CrIr2 (001) (space group Cmcm), 6.4-Å-thick slab; GGA-PBEsol; surface formation energy 2.89 J/m²
MnRh5In4 (101) (space group P4/mmm), 9.3-Å-thick slab; GGA-PBEsol; surface formation energy 2.11 J/m²